| compound | symmetry | theory | shear modulus [GPa] | Young's modulus [GPa] |
|---|---|---|---|---|
| LaAuIn | P-62m, hexagonal | r2SCAN+rVV10 | 37 | 97 |
| Zr6ON2 | Pnnm, orthorhombic | r²SCAN | 93 | 235 |
| La3Te4 | I-43d, cubic | r2SCAN+rVV10 | 25 | 66 |
| copper chromium thiophosphate | C2/c, monoclinic | r2SCAN+rVV10 | 21 | 54 |
| lutetium digermanate | C2/m, monoclinic | LDA | 53 | 141 |
| Mg2Rh5GeB2 | P4/mbm, tetragonal | r²SCAN | 99 | 257 |
| Mo16FeNi31 | Fmm2, orthorhombic | PBEsol | 105 | 278 |
| C6H4SBr2 | P21/c, monoclinic | r2SCAN+rVV10 | 7 | 17 |
| orthorhombic CaVO3 | - | r2SCAN+U+rVV10 | 101 | 258 |
| Mg2PtSi2 | C2/m, monoclinic | r²SCAN | 39 | 103 |
| Sc6GeS5 | C2/m, monoclinic | r²SCAN | 62 | 154 |
| TiTa3Nb2 | Cmmm, orthorhombic | r²SCAN | 43 | 119 |
| Ti7Nb8AgC16 | P-1, triclinic | r²SCAN | 178 | 439 |
| Mg3V2O8 | R-3m | r²SCAN | 71 | 179 |
| BaIr2Ga2 | Fddd, orthorhombic | r²SCAN | 35 | 94 |
| UWC2 | Pnma, orthorhombic | r²SCAN | 154 | 384 |
| Zn16VW7O32 | C2, monoclinic | r2SCAN+U | 44 | 114 |
| Ta2VIr | Fm-3m, cubic | r²SCAN | 99 | 263 |
| CsAu3Ga2 | Pnma, orthorhombic | r²SCAN | 21 | 57 |
| Cu3PSe3S | Cm | r²SCAN | 32 | 83 |
| Ga3AlO6 | R-3 | r2SCAN+rVV10 | 117 | 302 |
| NbFeAl | Cmcm, orthorhombic | r²SCAN | 88 | 222 |
| Pb3Bi2Po2S4 | R-3m | r2SCAN+rVV10 | 24 | 60 |
| V2FeGe | P42/mmc, tetragonal | r²SCAN | 97 | 245 |